First-principles data

Calculations on the yttrium platinum telluride YPt₅Te [No. 123] with GGA-PBEsol yield an elastic constant C33 of 217.0 GPa, an elastic constant C44 of 39.32 GPa, a Poisson's ratio (Hill average) of 0.382, a longitudinal speed of sound in a polycrystal of 3.856 km/s, a transverse speed of sound in a polycrystal of 1.686 km/s and an elastic Debye temperature of 216.2 K. With GGA-PBEsol, we obtain for the barium indium selenide BaIn₂Se₄ [No. 97] an elastic constant C33 of 75.27 GPa, an elastic constant C44 of 15.28 GPa, a highest zone-centre vibration of the computed cell of 235.8 cm⁻¹, a Poisson's ratio (Hill average) of 0.259, a longitudinal speed of sound in a polycrystal of 3.052 km/s and a transverse speed of sound in a polycrystal of 1.741 km/s. With HSE, we obtain for Ta2Nb3Mn [R-3m] an elastic constant C33 of 325.3 GPa, an elastic constant C44 of 96.67 GPa, a Poisson's ratio (Hill average) of 0.315, a longitudinal speed of sound in a polycrystal of 5.349 km/s, a transverse speed of sound in a polycrystal of 2.781 km/s and an elastic Debye temperature of 359.4 K. Calculations on Na₂SnGeI₆ [No. 146] with HISS yield an elastic constant C33 of 9.57 GPa, an elastic constant C44 of 5.07 GPa, a Poisson's ratio (Hill average) of 0.269, a longitudinal speed of sound in a polycrystal of 1.700 km/s, a transverse speed of sound in a polycrystal of 0.956 km/s and an elastic Debye temperature of 91.69 K. With GGA-PBEsol, we obtain for intermetallic PtAgCuAl [No. 131] an elastic constant C33 of 190.5 GPa, an elastic constant C44 of 86.53 GPa, a Poisson's ratio (Hill average) of 0.379, a longitudinal speed of sound in a polycrystal of 4.482 km/s, a transverse speed of sound in a polycrystal of 1.981 km/s and an elastic Debye temperature of 275.1 K. Calculations on intermetallic TiCrRu₂Ir₄ [No. 123] with GGA-PBEsol yield an elastic constant C33 of 498.9 GPa, an elastic constant C44 of 260.1 GPa, a highest zone-centre vibration of the computed cell of 262.4 cm⁻¹, an energy of mixing from TiCrIr6 and TiCrRu6 in the P4/mmm structure of -35.96 meV/atom, a Poisson's ratio (Hill average) of 0.258 and a longitudinal speed of sound in a polycrystal of 5.979 km/s. Calculations on the indium gallium aluminum antimonide InGa₂AlSb₄ [No. 82] with GGA-PBEsol yield an elastic constant C33 of 74.57 GPa, an elastic constant C44 of 35.32 GPa, a Poisson's ratio (Hill average) of 0.266, a Vickers hardness (empirical estimate) of 4.177 GPa, a longitudinal speed of sound in a polycrystal of 4.046 km/s and a transverse speed of sound in a polycrystal of 2.285 km/s. With GGA-PBEsol, we obtain for the platinum indium germanide Pt₆InGe [No. 123] an elastic constant C33 of 319.9 GPa, an elastic constant C44 of 82.89 GPa, a Poisson's ratio (Hill average) of 0.365, a longitudinal speed of sound in a polycrystal of 4.241 km/s, a transverse speed of sound in a polycrystal of 1.955 km/s and an elastic Debye temperature of 263.4 K. Calculations on TiNb4 [R-3m] with GGA-PBEsol yield an elastic constant C33 of 217.3 GPa, an elastic constant C44 of 39.68 GPa, a Drude plasma energy (mean over directions) of 5.792 eV, a Drude plasma energy (in the basal plane) of 5.931 eV, a Drude plasma energy (along c) of 5.503 eV and a resistivity times mean free path, ρλ (mean over directions) of 6.106 10⁻¹⁶ Ω m². Calculations on Al₂S₂Se [No. 109] with GGA-PBEsol yield an elastic constant C33 of 49.62 GPa, an elastic constant C44 of 21.13 GPa, a highest zone-centre vibration of the computed cell of 498.7 cm⁻¹, a Poisson's ratio (Hill average) of 0.225, a longitudinal speed of sound in a polycrystal of 4.492 km/s and a transverse speed of sound in a polycrystal of 2.678 km/s. With GGA-PBEsol, we obtain for SrCoRuGe2 [I-4m2] an elastic constant C33 of 114.5 GPa, an elastic constant C44 of 63.74 GPa, a Drude plasma energy (mean over directions) of 3.417 eV, a Drude plasma energy (in the basal plane) of 2.869 eV, a Drude plasma energy (along c) of 4.310 eV and a resistivity times mean free path, ρλ (mean over directions) of 17.55 10⁻¹⁶ Ω m². With GGA-PBEsol, we obtain for ScZrSi2As2 [P4mm] an elastic constant C33 of 167.8 GPa, an elastic constant C44 of 41.56 GPa, a Poisson's ratio (Hill average) of 0.286, a longitudinal speed of sound in a polycrystal of 5.897 km/s, a transverse speed of sound in a polycrystal of 3.228 km/s and an elastic Debye temperature of 411.2 K. Calculations on the titanium zirconium silicide TiZr₂Si₂ [No. 127] with GGA-PBEsol yield an elastic constant C33 of 218.4 GPa, an elastic constant C44 of 128.1 GPa, a Poisson's ratio (Hill average) of 0.225, a longitudinal speed of sound in a polycrystal of 7.106 km/s, a transverse speed of sound in a polycrystal of 4.232 km/s and an elastic Debye temperature of 539.8 K. With GGA-PBEsol, we obtain for the potassium gold iodide K₃AuI₂ [No. 139] an elastic constant C33 of 29.91 GPa, an elastic constant C44 of 3.07 GPa, a Poisson's ratio (Hill average) of 0.293, a longitudinal speed of sound in a polycrystal of 2.287 km/s, a transverse speed of sound in a polycrystal of 1.237 km/s and an elastic Debye temperature of 119.1 K. With HSE03+SOC, we obtain for intermetallic BaLa [No. 164] an elastic constant C33 of 32.50 GPa, an elastic constant C44 of 4.89 GPa, a Poisson's ratio (Hill average) of 0.293, a longitudinal speed of sound in a polycrystal of 2.297 km/s, a transverse speed of sound in a polycrystal of 1.244 km/s and an elastic Debye temperature of 112.3 K. Calculations on wurtzite ZnSe [No. 186] with GGA-PBEsol yield an elastic constant C33 of 123.8 GPa, an elastic constant C44 of 23.30 GPa, a Poisson's ratio (Hill average) of 0.313, a longitudinal speed of sound in a polycrystal of 4.374 km/s, a transverse speed of sound in a polycrystal of 2.283 km/s and an elastic Debye temperature of 270.0 K. When ZnSe (F-43m) is measured, the Poisson's ratio is 0.29, the longitudinal speed of sound is 4.27 km/s (298 K), the transverse speed of sound is 2.46 km/s and the Debye temperature is 271 K.